First-principles data

*MoBr4 + *SiI3 → *MoBr3 + *SiBrI3 on Si-terminated Mo3Si(110) was studied in optB88-vdW//rev-vdW-DF2 (remark: this method puts whole depositions too far uphill), where its reaction energy with each species adsorbed separately equals -0.14 eV.
SiH3OH(a) → SiH3(a) + OH(a) on the ruthenium (0001) surface was studied in RPBE//rev-vdW-DF2 (remark: it probably has a faster way to split; only an estimate, as no saddle converged; a reactant or product has no intact minimum), where its TS energy vs. gas-phase reactant equals -0.80 eV.
Within scalar-relativistic r²SCAN, an isolated pair of neutral O and Pd atoms (lowest electronic state found, spin-unrestricted) is found to have a ⟨S**2⟩ at r = 1.1 Å of 2.01, a ⟨S**2⟩ at r = 1.2 Å of 2.01, a ⟨S**2⟩ at r = 1.3 Å of 2.01, a ⟨S**2⟩ at r = 1.4 Å of 2.01, a ⟨S**2⟩ at r = 1.5 Å of 2.01 and a ⟨S**2⟩ at r = 1.6 Å of 2.01.
rutile TiO2 with 5 Zr for Ti in 8 formula units (one quasi-random cell, stress-free, space group Imm2) was studied in HSE06 on r²SCAN+rVV10 geometries (remark: not checked against measurements), where its calculated Eg equals 4.2 eV.
Within r²SCAN+rVV10, a 3-atom Ru cluster on bare α-MoO3(010) (lowest heaped or upright form) (remark: an atom lies within the surface) is found to have a min. d(Ru–Ru), intracluster of 2.46 Å, a closest contact with a surface O atom of 1.94 Å, a cluster net charge from Bader analysis of 2.40 e, a Hirshfeld-partitioned net spin moment on the supported cluster of 1.9 μ_B and an adhesion energy from a single-point free-cluster reference at the supported geometry (positive if bound) of 8.07 eV.
Within r2SCAN, Heusler LiAg2In (remark: not checked against measurements) is found to have an electron-phonon coupling constant λ of 0.442, a λtr of 0.443 and a logarithmically averaged phonon energy ħω_log of 7.34 meV.
Within r²SCAN-D4//ωB97X-D3(BJ), the electron-attachment-induced fragmentation of vapor-phase ZrH2F2 into ZrH2F⁻ and neutral F (remark: not checked against measurements; a ground state's spin is unsure) is found to have a thermochemical threshold at 0 K of 6.07 eV.
the gas-phase dissociative electron attachment e⁻ + GeEtCl → GeCl⁻ + C2H5 was studied in ωB97M-V//ωB97X-D3(BJ) (remark: not checked against measurements), where its thermochemical threshold at 0 K equals 1.31 eV.
Within LAK on r²SCAN+rVV10 geometries, WSe2 (2H polytype, P63/mmc) containing 6.7×10²⁰ Re atoms per cm³ on 4.17% of its W lattice sites (bulk layered crystal, periodic array of neutral dopants, at the undoped r2SCAN+rVV10 lattice, site symmetry mm2, no spin-orbit coupling) (remark: not checked against measurements; another form is close in energy, and other methods may prefer it) is found to have an energy of the conduction valley at 0.25 of the way from K to H relative to the band edge (undoped host) of 0.262 eV, a depth of the valence valley at K below the valence band edge (undoped host) of 0.222 eV and a change on doping in the depth of the valence valley at K below the valence band edge of -0.016 eV.
Within HSE06 (partly with r²SCAN force constants) + T-matrix and Boltzmann transport, Ni in an interstitial position (Ni_i) in AlN (charge state 0, orientational average) (remark: the same calculation in r2SCAN missed its lab check) is found to have a defect concentration for a 10% reduction in lattice thermal conductivity at 300 K of 4.3e+18 cm^-3 and a defect concentration for a 50% reduction in lattice thermal conductivity at 300 K of 7.6e+19 cm^-3.
Within rev-vdW-DF2, a bilayer of H-WSTe (Te-W-S from the bottom) on MoSe2 in AbA BcB stacking (sites lettered from the bottom, anions in capitals, strained to a common lattice) (remark: not checked against measurements) is found to have a ΔV (top vacuum − bottom vacuum) of -1271.9 mV, a frequency of the shearing vibration between rigid layers of 14.5 1/cm and a layer-breathing mode (LBM) frequency for rigid layers of 27.1 1/cm.
Si-site Be (Be_Si) in α-quartz SiO2 (P3_221) (total spin moment of 1 μB in the -1 charge state and 0 μB in the -2 charge state) was studied in r2SCAN (remark: such barriers missed their lab check, and real ones can be far lower), where its classical hole capture barrier at charge -2 from the configuration coordinate diagram equals 1.79 eV and its ΔEb for h⁺ capture (Marcus), initial charge state -2 equals 1.41 eV.
Within LAK + Boltzmann transport with a constant mean free path, LiPt7 (Fm-3m) (r2SCAN-relaxed structure) (remark: not checked against measurements) is found to have a transverse ordinary magnetoresistance Δρ/ρ0 (three-axis mean, B × mean free path = 100 T·nm) of 4.4 %, a transverse ordinary magnetoresistance Δρ/ρ0 (three-axis mean, B × mean free path = 1000 T·nm) of 66 %, a longitudinal Lorentz-force magnetoresistance Δρ/ρ0 (three-axis mean, B × mean free path = 100 T nm) of 3.2 % and a longitudinal Lorentz-force magnetoresistance Δρ/ρ0 (three-axis mean, B × mean free path = 1000 T nm) of 43 %.
Within PBE0-D3(BJ)//ωB97X-D3(BJ), dissociative electron attachment to gas-phase NbF2Cl3 yielding Cl⁻ and NbF2Cl2 (remark: not checked against measurements) is found to have a thermochemical threshold at 0 K of -0.31 eV.
Within PBE0-D3(BJ), gaseous SnMe3(NHtBu) is found to have a r_min(Sn–C), centre to ligand of 2.142 Å, a longest Sn-C bond length, centre to ligand of 2.153 Å, a d(Sn-N), centre to ligand of 2.043 Å, a central Sn atomic charge from intrinsic atomic orbitals of 1.26 e and a Bader partial charge on the Sn centre of 1.75 e.
Within ωB97M-V/SMD//B3LYP-D4, the second intermediate in the aqueous cleavage of the Si-O bond of Si(OH)3-OGe(OH)3 (a cluster model of SiGe's oxide) by HF (3 further explicit waters, etchant at 1 mol/L, associative path; at this point: adduct) is found to have a Wiberg bond index (WBI) for the Si-O bond to the departing group of 0.38, a net atomic charge of the silicon centre from intrinsic atomic orbitals of 1.93 e, a charge of the departing O atom in the intrinsic atomic orbital basis of -0.81 e and a WBI of the newly formed Si–F bond of 0.53.
the Mg–In pair (neutral atoms, isolated) (lowest-lying state found, measured from the free-atom dissociation limit) was studied in scalar-relativistic r²SCAN (remark: not checked against measurements), where its potential energy of interaction with the atoms 1.8 Å apart equals 5.178 eV, its potential energy of interaction with the atoms 2 Å apart equals 2.580 eV, its potential energy of interaction with the atoms 2.2 Å apart equals 0.964 eV, its potential energy of interaction with the atoms 2.4 Å apart equals 0.098 eV, its potential energy of interaction with the atoms 2.6 Å apart equals -0.328 eV and its potential energy of interaction with the atoms 2.8 Å apart equals -0.499 eV.
An O atom (bonded to 2 In and 1 Ga; 3.79 Å from the defect) at interstitial H (charge -1; as a hydroxyl; nearest metals Zn at 2.4 Å, Zn at 2.4 Å, Zn at 2.5 Å, Ga at 2.8 Å and In at 3.0 Å) in In-Ga-Zn oxide (amorphous, 1:1:2 metal atomic ratio) was studied in r2SCAN (remark: such values missed their lab check; a learned potential made the glass; it may ionize in a larger cell; metals trap two of the electrons, and in HSE06 such forms are almost never as stable as charge +1), where its ¹⁷O quadrupolar coupling constant C_Q equals 3.61 MHz and its quadrupolar asymmetry parameter ηQ equals 0.66.
Sc6Pb5 (Ibam) (r2SCAN-relaxed structure, c < a < b) was studied in HSE06 + Boltzmann transport with a constant mean free path (remark: not checked against measurements), where its transverse ordinary magnetoresistance Δρ/ρ0 (three-axis mean, B × mean free path = 100 T·nm) equals 3.8 %, its transverse ordinary magnetoresistance Δρ/ρ0 (three-axis mean, B × mean free path = 1000 T·nm) equals 81 %, its longitudinal Lorentz-force magnetoresistance Δρ/ρ0 (three-axis mean, B × mean free path = 100 T nm) equals 1.8 % and its longitudinal Lorentz-force magnetoresistance Δρ/ρ0 (three-axis mean, B × mean free path = 1000 T nm) equals 26 %.
The etch step (*Ge)3GeH + HF(g) + H2O(g) → (*Ge)2GeHF + *GeH + H2O(g) (HF breaking the Ge-Ge back bond, with H2O as the proton's relay) on Ge(111) with a monolayer of H (one on each outermost Ge atom) (1.25 nm² slab model) was studied in r²SCAN+rVV10 (remark: this method missed its lab check on barriers), where its activation energy from the adsorbed state equals 2.29 eV, its transition-state energy relative to the separated reactants equals 1.57 eV and its backward barrier from the surface-bound products equals 1.32 eV.
The exchange of a solute Mn atom with a neighboring Ir vacancy in Ir (Fm-3m) (hop length 2.72 Å, hop vector (0, 0.5, 0.5) in units of the lattice vectors a, b, c) was studied in RPBE + a wind-force scattering model (remark: the same calculation in r2SCAN missed its lab check; its sign is often wrong in transition metals), where its wind effective charge–resistivity product K for current along the hop direction (negative if the atom is pushed with the electrons) equals 27 micro-ohm cm.
the gas-phase ion-pair formation e⁻ + AsH(NMe2) → AsH⁻ + NMe2⁺ + e⁻ was studied in r²SCAN-D4//ωB97X-D3(BJ) (remark: not checked against measurements; a ground state's spin is unsure; the ion is taken intact, though it has a lower isomer), where its thermochemical threshold at 0 K equals 9.78 eV.
Within rev-vdW-DF2//r²SCAN+rVV10, the reaction MoO2Cl2 → MoO2Cl* + Cl* at a full inhibitor layer of (dimethylamino)trimethylsilane (bound by SiMe3(NMe2) → SiC5H14N* + ½ H2; 2.0 per nm²) on clean W(110) (slab cell with a surface area of 1.48 nm²) (remark: not checked against measurements) is found to have a transition-state energy relative to the separated reactants of -3.65 eV and an energy of the adsorbed products relative to the separated reactants of -3.82 eV.
An In atom (bonded to 6 O; 3.90 Å from the defect) at interstitial H (charge +1; as a hydroxyl; nearest metals Zn at 2.4 Å, In at 2.7 Å, Ga at 2.8 Å, In at 2.8 Å and Zn at 3.0 Å) in In-Ga-Zn oxide (amorphous, 5:1:3 metal atomic ratio) was studied in LAK on r²SCAN geometries (remark: such values missed their lab check, which had only other elements; a learned potential made the glass), where its ¹¹⁵In C_Q equals -135 MHz.
Mo(CO)6 adsorbed on a full inhibitor layer of C6H6 (bound by C6H6 → C6H5* + ½ H2; 2.6 per nm²) on clean Mo(110) (slab cell with a surface area of 1.54 nm²) was studied in optB88-vdW//r²SCAN+rVV10 (remark: not checked against measurements; it binds more strongly between the inhibitors), where its non-dissociative adsorption energy (negative if bound) equals -0.63 eV.
An O atom (bonded to 3 In; 2.32 Å from the defect) at interstitial H (charge -1; as a hydroxyl; nearest metals In at 2.6 Å, Ga at 2.6 Å, Ga at 2.8 Å, In at 2.8 Å and In at 3.1 Å) in amorphous In-Ga-Zn oxide (In:Ga:Zn = 10:1:1) was studied in HSE06 on r²SCAN geometries (remark: such values missed their lab check; a learned potential made the glass; it may ionize in a larger cell; metals trap two of the electrons, and in HSE06 such forms are almost never as stable as charge +1; includes a lasting rearrangement of the glass; the sign means little, as η is near 1), where its ¹⁷O quadrupolar coupling constant C_Q equals -4.11 MHz.
Within LAK + defect scattering theory, O in an interstitial position (O_i) in NiSi2 (Fm-3m) (remark: not checked against measurements; the real crystal may never be dilute in its defects) is found to have a residual resistivity increase per at.% of defects, dilute limit of 26.5 μΩ cm per at.%.
The etch step (*Si)3Si(CH3) + HF(g) → (*Si)3SiF + CH4(g) (HF replacing CH3) on silicon (111) with a full monolayer of CH3, one on each top-layer atom (1.15 nm² slab model) was studied in r²SCAN+rVV10 (remark: its k-points omit Γ, so the gap may be too wide), where its highest occupied orbital energy of the initial slab on the absolute vacuum scale equals -4.10 eV, its lowest unoccupied orbital energy of the initial slab on the absolute vacuum scale equals -2.71 eV and its position of the slab's highest occupied electronic level after the step and loss of any gaseous product (vacuum level set to zero) equals -4.30 eV.
An O atom (bonded to 2 Al at 1.71 to 1.72 Å with an angle of 141°; 5.7 Å from the defect's centre; 1.5 Å into the amorphous Al2O3 from the interface at the N face (000-1) of Al0.25Ga0.75N) at an O vacancy (charge 0; 2.9 Å into the amorphous Al2O3 from the interface at the N face (000-1) of Al0.25Ga0.75N) in a stack of Al2O3 on (0001) Al0.25Ga0.75N was studied in r²SCAN ΔSCF on HSE06 geometries (remark: atoms' shifts narrowly missed their lab check; one small model of the interface; the glass has partly ordered), where its O 1s core-electron binding energy shift (ΔCEBE), zeroed at the interior average of the amorphous Al2O3 film without the defect equals -1.33 eV.
Within r²SCAN+rVV10//rev-vdW-DF2, the AlH2(acac) fragment on mixed-terminated (Al/Ir) IrAl(110) (acac: acetylacetonate) (remark: the same calculation in rev-vdW-DF2 missed its lab check on binding energies; a bond is so stretched that an adsorbate may be little more than its pieces) is found to have an adsorption free energy in the harmonic approximation at 200 °C and 10 Pa of -2.92 eV, an adsorption free energy in the harmonic approximation at 300 °C and 10 Pa of -2.64 eV and an adsorption free energy in the harmonic approximation at 400 °C and 10 Pa of -2.37 eV.
Within r²SCAN+rVV10, the reaction N-H* + IMe → N* and (IMe·H)* (IMe = 1,3-dimethylimidazol-2-ylidene) on a-Si3N4 with 4.3 NH2/nm² and 4.3 NH/nm² (slab cell with a surface area of 1.16 nm²) (remark: one patch of a glass that a learned potential made; the slab has a lower form) is found to have a dTS(H–C) of the bond formed in the reaction of 1.30 Å, a dTS(N–H) of the bond cleaved in the reaction of 1.42 Å, a lower bound on the imaginary frequency of the transition state of 873 1/cm and a zero-point correction to the activation energy measured from the separated reactants of -0.04 eV.
the gas-phase dissociative electron attachment e⁻ + GeH2I2 → GeH2I + I⁻ was studied in ωB97M-V//ωB97X-D3(BJ) (remark: not checked against measurements), where its thermochemical threshold at 0 K equals -0.31 eV.